Computed values

crystal & symmetry & case & functional & remark & result \\
\hline
KLaTi$_{2}$O$_{6}$ & P4/mmm & neutral missing lanthanum atom (VLa), 40 atoms/cell & vdW-DF2 & doubtful: the moment doesn't fit the electron count, so bands are partly filled on this k-mesh & net spin magnetic moment per cell 1.384 Bohr magnetons; maximum atom-resolved spin moment 0.100 Bohr magnetons \\
Bi$_{2}$S$_{3}$ & R$\bar{3}$m & two-dimensional (2D) nanosheet, 2 monolayers & PET-OMAD-S+D3(BJ) (machine-learned potential) & - & cleaving energy 0.6 J m-2 \\
GeBiSbTe4 & R3m & - & rev-vdW-DF2 & - & average volume per atom 32 A^3/atom \\
MgNiO$_{2}$ & C2/m & - & PBE & doubtful & maximum atom-resolved spin moment 1.449 Bohr magnetons \\
SnGe$_{3}$Si$_{2}$N$_{8}$ & Pm & neutral missing nitrogen atom (VN) (site 2 of 8), vs. pure elements, 28 atoms/cell & PBE+D3(BJ) & doubtful: it includes the strain energy of another functional's geometry & E$_{f}$ 1.8 eV \\
CaBe$_{2}$Ge$_{2}$ & P4/nmm & (100)-oriented surface, 12.1 Å thin film & PET-OMAD-S (machine-learned potential) & - & specific surface energy 1.0 J m-2 \\
ordered GaTe$_{0.5}$Se$_{0.5}$ & R3m & two-dimensional (2D) nanosheet, 2 monolayers & r2SCAN+D3(BJ) & - & average nearest-neighbor distance ⟨d$_{NN}$⟩ 2.497 Å; out-of-plane distance between the outermost atoms 13.07 Å; mean interlayer distance 8.233 Å \\
Ta$_{2}$PdSe$_{6}$ & - & two-dimensional (2D) nanosheet & PBE & - & workfunction 5.1 eV \\